Computed values

DFT (r2SCAN) predicts that a (112̄0) surface slab of lithium gallium telluride (about 11 Å thick (on the ordered crystal's own axes), with S for the outermost Te) has a VBM depth below vacuum of 5.39 eV.
DFT (PBE) predicts that a freestanding sheet of trigonal Hf1 Se6 Sn1 Zr1 (space group No. 149) (2 layers) has a VBM depth below vacuum of 5.71 eV.